Simulation summary

Y₃NbO₇ (Cmcm) was studied in DFT-HSE06 (remark: doubtful), where its electron effective mass m* equals 1.83 m0. Zr₈W (I4/mmm) (-1% biaxial strain in the (001) plane) was studied in PET-MAD-S 1.6 (machine-learned potential), where its strain energy E_s equals 0.869 meV atom⁻¹ and its mean biaxial stress (tension positive) equals -0.593 GPa.